First-principles data

formula; symmetry; case; method; remark; E_surf [J/m2]
Ag2GaTe3; Cc, No. 9; (111) face; r2SCAN+rVV10; -; 0.4
ordered In1.5Ga0.5O3; R-3, No. 148; (12-32) face; r2SCAN; -; 1.4
C40 TaSi2; P6422; (22-43) surface; r2SCAN; -; 2.2
Cd2ZrO4; C2/m, No. 12; (201) face; r2SCAN; perhaps lowered by a distortion; 0.8
Ca2ScRuO6; P2_1/c, No. 14; (111) face; r2SCAN; -; 1.4
CsPt2P2; C2/m, No. 12; (110) face; r2SCAN; -; 0.4
monoclinic Ba2BiTaO6; -; (111) face; r2SCAN; -; 0.6
DySiO; R-3m, No. 166; (0001) face; r2SCAN+rVV10; -; 1.2